| formula | system | theory | remark | activation energy from the adsorbed state [eV] | saddle-point energy relative to the separated reactants [eV] | energy barrier of the reverse step [eV] |
|---|---|---|---|---|---|---|
| clean β-Ga2O3(010) | reaction SiMe3(NMe2) → SiMe3* + NMe2* (dissociative adsorption), A = 1.37 nm² per surface cell | r2SCAN+rVV10 | this method missed its lab check on barriers | 0.67 | -1.41 | 2.08 |